Simulation summary

At the r2SCAN meta-GGA level, apatite-type Ba$_{5}$V$_{3}$O$_{12}$F shows an ε$_{∞}$ of 3.25, an ε$_{0}$ − ε$_{∞}$ of 7.18, a n of 1.80, a linear birefringence of 0.018, a R (below E$_{g}$) of 0.082 and an electronic polarizability α$_{e}$ of 38.1 Å³ per formula unit.
At the r2SCAN+U level, Ba$_{3}$Nb$_{2}$VO$_{9}$ (P$\bar{3}$m1) (at T = 600 K) shows a median MFP of heat-carrying phonons of 25 nm, a median velocity of the phonons responsible for heat conduction of 3.1 km/s and a median relaxation time of heat-carrying phonons of 7.8 ps.
According to r2SCAN + SOC, hole carriers in La$_{3}$SbO$_{3}$ (C2/m) (remark: The undoped crystal's own electrons and holes change the coefficient by 10 μV/K or more up to 10¹⁸ per cm³ at 900 K, and the second set's often at heavier doping and lower temperature too. Those values hang on the gap, and on giving electrons and holes the same relaxation time. r2SCAN usually makes a gap too narrow. HSE06 gives these bands a gap of 1.26 eV) has a S at carrier concentration 1e+18 cm⁻³ and T = 900 K of 552 uV/K, a S at carrier concentration 1e+19 cm⁻³ and T = 900 K of 481 uV/K, a S at carrier concentration 1e+20 cm⁻³ and T = 900 K of 286 uV/K and a S at carrier concentration 1e+21 cm⁻³ and T = 900 K of 88 uV/K.
According to r2SCAN meta-GGA, YPdZn (P$\bar{6}$2m) has a median phonon energy weighted by contribution to the resistivity at 77 K of 10 meV.
At the r2SCAN meta-GGA level, Sr$_{2}$LaCu$_{2}$GaO$_{7}$ (Ima2) shows a root mean square displacement (RMSD) of O along the crystallographic a axis at 298 K of 0.093 Å, an O rms displacement from equilibrium along b, ⟨u_b²⟩^(1/2), at 298 K of 0.090 Å and a root-mean-square displacement of oxygen along the c axis at 298 K of 0.090 Å.
At the r2SCAN+U level, Ni$_{3}$Cr$_{2}$O$_{8}$ (C222$_{1}$) (at T = 300 K) shows a cubic force at classical thermal amplitudes (% of harmonic) of 17, a percent of heat-carrying phonon scattering due to four-phonon processes of 3 and a percentage of lattice thermal conductivity from wave-like tunnelling of 4.
At the r2SCAN meta-GGA level, BeCdGe2As4 (I-4) (at 300 K) shows a frequency at 50% cumulative lattice thermal conductivity of 41 cm-1 and a frequency at 90% cumulative lattice thermal conductivity of 97 cm-1.
At the r2SCAN + SOC level, hole carriers in LiMg(NH$_{3}$)$_{2}$(BH$_{4}$)$_{3}$ (P6$_{3}$/m) shows a S at carrier concentration 1e+18 cm⁻³ and T = 600 K of 794 uV/K, a S at carrier concentration 1e+19 cm⁻³ and T = 600 K of 596 uV/K, a S at carrier concentration 1e+20 cm⁻³ and T = 600 K of 399 uV/K and a S at carrier concentration 1e+21 cm⁻³ and T = 600 K of 210 uV/K.